Calculated properties

Compound	Symmetry	System	Theory	Calculated E$_{g}$ [eV]
FeOsBi2I2	P2/m	-	PBE	0.00
Mg7Li	P-6m2	-1% biaxial strain in the (0001) plane	SCAN	0.00